compound; space group; method; result
orthorhombic CuGa4PtSc2; Amm2, orthorhombic; DFT-r2SCAN; DOS at EF with SOC 0.29 per eV per atom
tetragonal Ir6NbZr; P4/mmm, tetragonal; DFT-r2SCAN; "interband part of Im ε(ω) at a photon energy of 0.5 eV 40; interband part of Im ε(ω) at a photon energy of 0.75 eV 27; interband part of Im ε(ω) at a photon energy of 1 eV 34; interband part of Im ε(ω) at a photon energy of 1.25 eV 37; interband part of Im ε(ω) at a photon energy of 1.5 eV 24; interband part of Im ε(ω) at a photon energy of 2 eV 26"
rhombohedral Al4PtSi; R-3m, rhombohedral; DFT-r2SCAN; "DOS at EF with SOC 0.29 per eV per atom; atomisation energy per atom including spin-orbit effects 4.52 eV per atom"
monoclinic CrPuS4Tl2; P2/m, monoclinic; DFT-r2SCAN; "NN Cr–S separation 2.50 angstrom; NN Pu–S separation 2.73 angstrom; NN Tl–S separation 3.14 angstrom"
monoclinic LaOSe2V; C2/m, monoclinic; DFT-HSE06; CBM effective mass 3.20 m_0
C13H12N2O5; P-1; r2SCAN+rVV10; "hole effective mass mh* at 5° to the [1−10] axis 5.3 m_0; hole effective mass mh* at 4° to the [110] axis 30 m_0"
orthorhombic Cu3Mg2Sc3; Immm, orthorhombic; DFT-r2SCAN; "interband part of Im ε(ω) at a photon energy of 3 eV 7.5; interband part of Im ε(ω) at a photon energy of 5 eV 9.4"
Sr4PbTe5; I4/mmm; r2SCAN+rVV10; heat of formation -1.72 eV per atom
rhombohedral La3O8Rb4Tl; R-3m, rhombohedral; DFT-r2SCAN; "5d-projected electron count per La site in the occupied bands 1.2; occupied La 5d band center relative to the valence band maximum -1.51 eV; 4f-projected electron count per La site in the occupied bands 0.2; occupied La 4f band center relative to the valence band maximum -0.61 eV; 2p-projected electron count per O site in the occupied bands 4.9; occupied O 2p band center relative to the valence band maximum -0.94 eV"
tetragonal Cu4Pt4Rh; I4/mmm, tetragonal; DFT-r2SCAN; "ε1 at 633 nm -17; imaginary relative permittivity (2nk) at 633 nm 18"
C5H12AlN; P21/c; r2SCAN+rVV10 shifted to the HSE06 gap; "index of refraction for a-polarized light (589 nm) 1.61; refractive index nb at 589 nm 1.63; refractive index along the c axis at 589 nm 1.63"
tetragonal CuPd2Zn3; P4/mmm, tetragonal; DFT-r2SCAN; "CIE L* 85; CIELAB a* (+ red, − green) 4; color parameter b* 13; chroma in the CIE L*a*b* colour space 14"
cubic CoHf2Ir; Fm-3m, cubic; DFT-r2SCAN; magnitude of ms(Co) with SOC 1.63 μB
tetragonal Ru4Sn3Ti; I4/mmm, tetragonal; DFT-r2SCAN; "reflectance at 450 nm 52 %; reflectance at 550 nm 52 %; reflectance at 633 nm 50 %; reflectance at 650 nm 49 %"
YNiPt; P-62m; DFT-r2SCAN; "volume-normalised absorption cross-section of a small spherical particle in water over 400–700 nm 15 μm²/μm³; volume-normalised absorption cross-section of a small spherical particle in water over 700–1350 nm 4.7 μm²/μm³"
orthorhombic CsCuNpTe3; Cmcm, orthorhombic; DFT-HSE06; calculated E_gap 1.36 eV